Task: estimate the HSE06 on r2SCAN geometries result for S replacing C at the Si-core Frank partial of vacancy type in hexagonal SiC (P6₃mc) (4H polytype, b = 1/4[0001], ξ along ⟨11-20⟩, faulted (0001) plane, lowest-energy core among those searched, 12.3 Å line length per defect) (remark: not checked against measurements).
Answer: lowest-formation-energy charge state in the dislocation core, E_F at midgap 2 e, thermodynamically stable defect charge state in bulk, midgap Fermi level 2 e, ε(+2/0) − E_VBM,bulk at the core 1.77 eV, +2/+1 charge-state transition energy in the bulk crystal, away from the dislocation, referenced to the bulk valence band edge 2.59 eV and +1/0 charge-state transition energy in the bulk crystal, away from the dislocation, referenced to the bulk valence band edge 2.79 eV

Q: What does PBEsol on r2SCAN geometries give for amorphous Si₂N₂O with one added Ca atom (E_F = E_g/2 above the VBM) (remark: not checked against measurements; a learned potential made the glass; no lower charge was tried; the guest binds to a flaw of the glass in some cells)?
A: The equilibrium charge state is 0.00 e.

Task: estimate the DFT-r2SCAN result for amorphous La₂O₃ with one added Mg atom (E_F = E_g/2 above the VBM) (remark: not checked against measurements; a learned potential made the glass).
Answer: equilibrium charge state 2 e

Q: What does r2SCAN+rVV10 on r2SCAN geometries give for an isolated Rh atom dissolved in low-density a-SiO₂ (E_F = E_g/2 above the VBM) (remark: not checked against measurements; the glass is a bond-switching model)?
A: The equilibrium charge state is 1 e.

Q: What does DFT-r2SCAN give for an extra Rh atom in amorphous Si2N2O (Fermi level at mid-gap) (remark: not checked against measurements; a learned potential made the glass; no lower charge was tried)?
A: The equilibrium charge state is -1 e.

Task: estimate the PBEsol on r2SCAN geometries result for an extra Ag atom in borosilicate glass with four B to 15 Si (E_F = E_g/2 above the VBM) (remark: not checked against measurements; the glass is a bond-switching model).
Answer: equilibrium charge state 1 e

Q: What does HSE06 on r2SCAN geometries give for O in an interstitial site at the Ga core of the perfect 60° dislocation in cubic GaAs (F4̄3m) (Burgers vector 1/2⟨110⟩, line along ⟨110⟩, glide plane (111), core structure: glide set, with a 5/7 ring and a single period, one defect per 16.0 Å of line) (remark: not checked against measurements)?
A: The lowest-formation-energy charge state in the dislocation core, E_F at midgap is 0.00 e, the thermodynamically stable defect charge state in bulk, midgap Fermi level is 0.00 e and the 0/-2 charge-state transition energy in the bulk crystal, away from the dislocation, referenced to the bulk valence band edge is 1.26 eV.

Task: estimate the HSE06 on r2SCAN geometries result for H interstitial at the vacancy-type Frank partial in cubic Si (Fd3̄m) (Burgers vector 1/3⟨111⟩, line along ⟨110⟩, fault plane (111), core structure: 5/7 ring, with every atom fourfold, one defect per 15.4 Å of line) (remark: not checked against measurements).
Answer: lowest-formation-energy charge state in the dislocation core, E_F at midgap 0.00 e, thermodynamically stable defect charge state in bulk, midgap Fermi level 1 e, ε(+1/0) − E_VBM,bulk at the core 0.55 eV, ε(0/-1) − E_VBM,bulk at the core 0.69 eV and +1/-1 charge-state transition energy in the bulk crystal, away from the dislocation, referenced to the bulk valence band edge 0.81 eV